* PbGe₇ [Pmm2, #25]: GGA-PBE formation energy 0.10 eV/atom